Simulation summary

Q: What does DFT (r2SCAN) give for tetragonal Ag<sub>3</sub>Ca<sub>5</sub> in I4/mcm, #140?
A: The K<sub>0</sub> is 32 GPa.